Computed values

formula & space group & case & functional & result \\
\hline
LiTe2S & Cm & - & HSE06 & mean density of states in a window of roughly ±0.2 eV centred on EF 0.251 states/eV per atom; mean carrier speed at the Fermi energy 4.653 10⁵ m/s \\
TaTiN2 & Pmma & - & HSE12+SOC & mean density of states in a window of roughly ±0.2 eV centred on EF 0.298 states/eV per atom \\
Ti6O & P-31m & +2% uniaxial strain along [11-20], other dimensions held & r2SCAN & mean density of states in a window of roughly ±0.2 eV centred on EF 0.710 states/eV per atom; strain energy 4.247 meV/atom; uniaxial stress σ (positive in tension) 4.378 GPa \\
Mg2ZrN2 & P-3m1 & -2% uniaxial deformation along [0001] & HSE06 & mean density of states in a window of roughly ±0.2 eV centred on EF 0.165 states/eV per atom; strain energy 4.174 meV/atom; uniaxial stress σ (positive in tension) -4.922 GPa \\
W2MoNi & P4/mmm & - & HSE06 & mean density of states in a window of roughly ±0.2 eV centred on EF 0.669 states/eV per atom; mean carrier speed at the Fermi energy 5.655 10⁵ m/s; G_VRH 58.32 GPa; Hill Young's modulus EH 163.9 GPa; C11 303.8 GPa; C12 272.9 GPa \\
LuScZnIn & I4/mmm & +3% equibiaxial strain in (110), other strain components zero & SG4 & mean density of states in a window of roughly ±0.2 eV centred on EF 0.740 states/eV per atom; strain energy 16.83 meV/atom; average of the two in-plane principal stresses (tension taken as positive) 4.168 GPa \\
Zr6InZn & Pm-3 & - & WC & mean density of states in a window of roughly ±0.2 eV centred on EF 0.673 states/eV per atom \\
MoAl & Fd-3m & - & r2SCAN & mean density of states in a window of roughly ±0.2 eV centred on EF 0.250 states/eV per atom; G_VRH 65.35 GPa; Hill Young's modulus EH 176.5 GPa; C11 232.9 GPa; C12 179.1 GPa; C44 116.6 GPa \\
Ti3Pt4 & I4/mmm & - & LDA (VWN) & mean density of states in a window of roughly ±0.2 eV centred on EF 0.783 states/eV per atom \\
Zr2HfIn3 & P4/mmm & - & PBEsol & mean density of states in a window of roughly ±0.2 eV centred on EF 0.640 states/eV per atom; G_VRH 56.24 GPa; Hill Young's modulus EH 143.3 GPa; C11 181.7 GPa; C12 54.55 GPa; C13 80.14 GPa \\
α-WC & - & +1.5% (11-20) biaxial strain & PBEsol & mean density of states in a window of roughly ±0.2 eV centred on EF 0.141 states/eV per atom; strain energy 12.96 meV/atom; average of the two in-plane principal stresses (tension taken as positive) 13.20 GPa \\
TaIr2B4 & Immm & in the TaCo2B4 lattice & rVV10 & mean density of states in a window of roughly ±0.2 eV centred on EF 0.159 states/eV per atom \\